Simulation summary

With PBEsol at r2SCAN's lattice, we obtain for the B(Si)–Si(Hf) pair in hafnon (HfSiO4) (charge -2, Cs symmetry) a mean B–O distance (defect B to 2 O neighbours) of 1.469 Å.

Calculations on the B(Mg)–V(Mg) pair in magnesium oxide (MgO) (charge -1, Cs symmetry) with RPBE at r2SCAN's lattice yield a mean B–O distance (defect B to 2 O neighbours) of 1.394 Å.